First-principles data

Compound & Space group & System & Method & Remark & Result \\
\hline
gaseous SiH3(NCO) & - & name: (isocyanato)silane & ωB97M-V//ωB97X-D3(BJ) & - & change in the cation's energy on relaxing from the neutral's geometry -0.25 eV \\
near-interface Ga dangling bond backed by three N, SiO$_{2}$ on the polar faces of Al$_{0.25}$Ga$_{0.75}$N & - & 0.6 Å into the Al0.25Ga0.75N from interface 1, the metal face, (0001), of Al0.25Ga0.75N against SiO2, total charge 0, reaction: Ga• + HCl → Ga-Cl + H & r2SCAN+rVV10 + transition-state theory with a kT/h prefactor & one path at one site in one model; the released atom ends up bonded, not free; an end point may not be fully relaxed; may include a change elsewhere in the stack; more than one step, with one saddle converged; not checked against measurements & log10 of the zero-point-corrected reverse rate per second (at 125 °C) 4.3; log10 of the zero-point-corrected reverse rate per second (at 400 °C) 8.0 \\
zinc-blende GaAs & F-43m & interstitial W, neutral, 1e20 defects/cm³, 300 K, relaxation-time approximation & r2SCAN + T-matrix and Boltzmann transport & this method missed its lab check & phonon frequency (below which 50% of the heat is carried) 1.2 THz; phonon mean free path (below which 50% of the heat is carried) 210 nm \\
neutral hydrolysis of the Hf–N bond of Hf(OH)$_{3}$-NHHf(OH)$_{3}$ (a model cluster for the oxidized hafnium nitride surface) in water & - & hydrolytic cleavage in neat water with 3 additional explicit waters & r2SCAN-D4/SMD//B3LYP-D4 & this method missed its lab check; the metal has fewer neighbors than in many solids, so may react far more easily than its film; the metal may hold too few waters; ωB97M-V's barriers on metals are below measured ones; forms with a further bridge, which can be much lower, were left out & Gibbs energy barrier at 25 °C (largest rise from the reactants or any minimum reached first) 45.8 kJ/mol; log10 of the Eyring rate per bond in s⁻¹ (25 °C, in pure water) 4.8 \\
TiN (100), bare & - & reaction Ru(chd)(CO)3 → C9H7O3Ru* + H* (by C-H scission, on the surface's metal atoms; Ru(chd)(CO)3 = tricarbonyl(1,3-cyclohexadiene)ruthenium) at a full inhibitor layer of butanethiol (bound by BuSH → C4H9S* + ½ H2; 5.6 per nm²), less one molecule per cell,, 10 Pa gas pressure, 1.78 nm² cell & transition-state theory on rev-vdW-DF2//r2SCAN+rVV10 & not checked against measurements; from a constrained structure, not a true saddle; the final products' energy is unknown; the reference layer relaxed to a lower form; with estimated vibrations & log10 of the net rate per site in s⁻¹, ignoring competing reactions (150 °C) -34.8; log10 of the net rate per site in s⁻¹, ignoring competing reactions (250 °C) -28.6; log10 of the net rate per site in s⁻¹, ignoring competing reactions (350 °C) -24.2 \\
a-In–Ga–Zn–O with cation ratio In:Ga:Zn = 2:1:1 & - & O atom (bonded to 1 In, 1 Ga and 1 Zn at 1.79 to 2.05 Å), defect-free, melt-quenched sample 2 & LAK on r2SCAN geometries & such values missed their lab check; a learned potential made the glass & quadrupole coupling C_Q of ¹⁷O 4.93 MHz \\
NiSi & Pnma, #62 & Si-site vacancy & r2SCAN meta-GGA & not checked against measurements & migration volume (along a) 4.8 Å³; Vineyard attempt frequency (along a) 8.4 THz; magnitude of the saddle's imaginary frequency (along a) 4.6 THz \\
bare C54-TiSi2(001) & - & O atom (bonded to 2 Si and Ti of the surface) of reacted NO (split into N (on Si and Ti) and O (on Si and Ti)), coverage 0.64 per nm² & r2SCAN ΔSCF on r2SCAN+rVV10 geometries & not checked against measurements; the thin slab distorts; the surface is metastable, as it has a lower form; other products may be lower & core-level O 1s binding-energy shift (relative to O bonded to 2 H in gaseous H2O, after adding the adsorbate-free surface's work function) -4.63 eV; initial-state part of the O 1s shift (relative to O bonded to 2 H in gaseous H2O, after adding the adsorbate-free surface's work function) 0.63 eV; final-state (screening) part of the O 1s shift (relative to O bonded to 2 H in gaseous H2O, after adding the adsorbate-free surface's work function) -5.26 eV \\
(101)-oriented α-cristobalite SiO$_{2}$ with a single-silanol surface concentration of 4.9 × 10¹⁴ cm⁻² & - & surface O atom (bonded to Si, and to Si of the adsorbate; 0.3 Å below the adsorbate-free surface's top heavy atom) beside the adsorbed product of the step O-SiMe3* + H2O2 → O-SiMe2(OMe)* + H2O (earlier: SiMe3(NMe2) binds at O-H and loses NMe2 as HNMe2), surface concentration Γ = 0.61 nm⁻² & r2SCAN ΔSCF on r2SCAN+rVV10 geometries & its lab check passed, but had no case like this; the product may have lower forms & core-level O 1s binding energy (from the vacuum level of the adsorbate-free surface, calibrated to one measured line) 537.67 eV; core-level O 1s binding-energy shift (relative to the substrate's own line) -0.30 eV; initial-state part of the O 1s shift (relative to the substrate's own line) -0.23 eV; final-state (screening) part of the O 1s shift (relative to the substrate's own line) -0.07 eV \\
single H atom on freestanding pristine hexagonal 2L-SiO$_{2}$ & - & at its deepest site & rev-vdW-DF2 on r2SCAN+rVV10 geometries & - & net spin moment 1 μB \\
step Ti(CH$_{3}$)$_{2}$Cl$_{2}$* + H* → Ti(CH$_{3}$)Cl$_{2}$* + CH$_{4}$* on the Al-terminated γ-TiAl(110) surface & - & - & r2SCAN+rVV10//rev-vdW-DF2 & the same calculation in rev-vdW-DF2 missed its lab check; the slab's lower magnetic state isn't used & activation barrier from the separately adsorbed reactants 1.57 eV \\
4H-SiC(0001), with one H on each top Si atom & - & etch step (*C)2SiH2 + H(g) → (*C)SiH3 + *C• (H• breaking the Si-C back bond, from the Si side; once the site has reacted with 1 H2), 0.98 nm² cell & transition-state theory on r2SCAN+rVV10 & this method missed its lab check on barriers; a lower path may exist; on the hexagonally stacked one of this polytype's two terraces; semilocal DFT tends to lower or remove radicals' barriers & log10 of the rate of crossing the barrier in s⁻¹ (from the gas at 1 Torr, per free site, 25 °C) 4.8; log10 of the rate of crossing the barrier in s⁻¹ (from the gas at 1 Torr, per free site, 250 °C) 5.0; log10 of the rate of crossing the barrier in s⁻¹ (from the gas at 1 Torr, per free site, 600 °C) 5.2 \\
beta-Ga$_{2}$O$_{3}$ & C2/m, #12 & Ge atom occupying a Ga lattice site next to a Ga-site vacancy, charge 0, spin 1, on the Ga site with 4 O at a mean 1.84 Å and the Ga site with 4 O at a mean 1.84 Å, about C2h symmetry, nucleus: Ga with 6 O at 1.92 to 2.08 Å, 1.98 Å from the atom with the most spin, mean of 4 alike & PBEsol on HSE06 geometries & - & quadrupole coupling eQVzz/h of ⁶⁹Ga 10.6 MHz; net spin on the atom (in its Voronoi cell) -0.006 electrons \\
reaction Cu(cod)* + O* → Cu(cyclo[CH2CH2CHCHCH2CHCHCH])* + OH* on Cu(111) & - & cod: 1,5-cyclooctadiene & RPBE//rev-vdW-DF2 & this method puts whole depositions too far uphill & reaction energy (each species adsorbed separately) 0.42 eV \\
shorted thin-film capacitor of wurtzite-structured Al$_{0.75}$Sc$_{0.25}$N(0001) with C-terminated TaC(111) as top and bottom electrodes & - & single-domain ordered alloy film of 8 cation planes, less abundant cation in zigzag chains, atomically sharp contacts to rock-salt TaC strained to the film, first plane at the interface P points away from & r2SCAN+rVV10 & not checked against measurements & density of states at the Fermi level in cation plane 1 0.030 per eV per cation; density of states at the Fermi level in cation plane 2 0.0013 per eV per cation; density of states at the Fermi level in cation plane 3 7.5e-05 per eV per cation; density of states at the Fermi level in cation plane 4 1.3e-05 per eV per cation; density of states at the Fermi level in cation plane 5 1.9e-05 per eV per cation; density of states at the Fermi level in cation plane 6 0.00013 per eV per cation \\
gas-phase dissociative electron attachment e⁻ + CuH(acac) → CuH⁻ + acac & - & acac: acetylacetonato & r2SCAN-D4//ωB97X-D3(BJ) & not checked against measurements & thermochemical threshold energy at 0 K 2.35 eV \\